Substitutional nitrogen on the oxygen site adjacent to substitutional aluminum on the yttrium site in cubic O$_3$Y$_2$ (space group Ia$\bar{3}$) (charge 0, spin 1/2, on the Y site with 6 O at a mean 2.28 Å, about C1 symmetry, nucleus: O with 4 Y at 2.23 to 2.34 Å, 3.14 Å from the atom with the most spin) was studied in DFT-HSE06, where its smallest-magnitude principal value of the ¹⁷O hyperfine tensor equals -3.05 MHz, its principal component of A(¹⁷O) with the second-largest magnitude equals -3.09 MHz, its oxygen-17 hyperfine interaction tensor eigenvalue farthest from zero equals -12.5 MHz and its core-polarization contribution to the ¹⁷O isotropic hyperfine coupling constant equals 2.47 MHz.

Within DFT-HSE06, substitutional zirconium on the aluminum site adjacent to substitutional calcium on the aluminum site in sapphire (Al$_2$O$_3$) (charge +2, spin 1, about C1 symmetry, nucleus: O with 3 Al at 1.87 to 1.94 Å, 1 O at 2.13 Å and 1 Ca at 2.14 Å, 2.13 Å from the atom with the most spin) is found to have a smallest-magnitude principal value of the ¹⁷O hyperfine tensor of 2.88 MHz, a principal component of A(¹⁷O) with the second-largest magnitude of 3.00 MHz, an oxygen-17 hyperfine interaction tensor eigenvalue farthest from zero of -107 MHz and a core-polarization contribution to the ¹⁷O isotropic hyperfine coupling constant of 30.7 MHz.

Within DFT-HSE06, Hg on Ga's site in β-Ga2O3 (space group C2/m) (charge +1, spin 1, on the Ga site with 6 O at a mean 2.00 Å, about Cs symmetry, nucleus: O with 2 Ga at 1.86 to 1.97 Å and 1 Hg at 2.15 Å, 2.15 Å from the atom with the most spin, mean of 2 alike) is found to have a smallest-magnitude principal value of the ¹⁷O hyperfine tensor of 4.49 MHz, a principal component of A(¹⁷O) with the second-largest magnitude of 4.96 MHz, an oxygen-17 hyperfine interaction tensor eigenvalue farthest from zero of -78.3 MHz and a core-polarization contribution to the ¹⁷O isotropic hyperfine coupling constant of 23.5 MHz.

Substitutional zirconium on the hafnium site adjacent to substitutional indium on the hafnium site in monoclinic HfO$_2$ (charge +1, spin 1, about C1 symmetry, nucleus: O with 1 Zr at 2.15 Å, 1 In at 2.20 Å and 1 Hf at 2.28 Å, with the most spin) was studied in DFT-HSE06, where its smallest-magnitude principal value of the ¹⁷O hyperfine tensor equals 36.3 MHz, its principal component of A(¹⁷O) with the second-largest magnitude equals 39.5 MHz, its oxygen-17 hyperfine interaction tensor eigenvalue farthest from zero equals -146 MHz and its core-polarization contribution to the ¹⁷O isotropic hyperfine coupling constant equals 53.3 MHz.

Within DFT-HSE06, substitutional iridium on the zirconium site in baddeleyite (O$_2$Zr) (charge +2, spin 3/2, about C1 symmetry, nucleus: O with 1 Ir at 1.87 Å and 2 Zr at 2.18 to 2.25 Å, 1.87 Å from the atom with the most spin) is found to have a smallest-magnitude principal value of the ¹⁷O hyperfine tensor of 7.66 MHz, a principal component of A(¹⁷O) with the second-largest magnitude of -13.2 MHz, an oxygen-17 hyperfine interaction tensor eigenvalue farthest from zero of -19.8 MHz and a core-polarization contribution to the ¹⁷O isotropic hyperfine coupling constant of 12.3 MHz.

Substitutional vanadium on the hafnium site in tetragonal HfO$_4$Si (space group I4$_1$/amd) (charge 0, spin 1/2, about D2d symmetry, nucleus: O with 1 Si at 1.63 Å and 2 Hf at 2.12 to 2.26 Å, 4.33 Å from the atom with the most spin, mean of 8 alike) was studied in DFT-HSE06, where its smallest-magnitude principal value of the ¹⁷O hyperfine tensor equals -0.01 MHz, its principal component of A(¹⁷O) with the second-largest magnitude equals -0.03 MHz, its oxygen-17 hyperfine interaction tensor eigenvalue farthest from zero equals -0.59 MHz and its core-polarization contribution to the ¹⁷O isotropic hyperfine coupling constant equals 0.04 MHz.

Substitutional carbon on the oxygen site adjacent to substitutional carbon on the oxygen site in HfO$_4$Zr (space group Pc) (polar orthorhombic phase, Hf and Zr in alternate (001) planes, charge +1, spin 1/2, on the O site with 2 Hf and 2 Zr at a mean 2.19 Å and the O site with 2 Hf and 2 Zr at a mean 2.19 Å, about C1 symmetry, nucleus: O with 2 Hf at 2.11 to 2.24 Å and 2 Zr at 2.12 to 2.37 Å, 3.5 Å from the atom with the most spin) was studied in DFT-HSE06 (remark: this charge is never the stable one), where its smallest-magnitude principal value of the ¹⁷O hyperfine tensor equals -8.69 MHz, its principal component of A(¹⁷O) with the second-largest magnitude equals -8.82 MHz, its oxygen-17 hyperfine interaction tensor eigenvalue farthest from zero equals -19.0 MHz and its core-polarization contribution to the ¹⁷O isotropic hyperfine coupling constant equals 2.50 MHz.